Pt<sub>2</sub>Pd<sub>8</sub>Ir [C2/m], Mössbauer hyperfine parameters of 193Ir / r2SCAN meta-GGA / Mössbauer quadrupole splitting of iridium -0.33 mm/s / Ir-site V<sub>zz</sub> -2.07 ×10²¹ V/m² / Ir-site field-gradient asymmetry parameter 0.56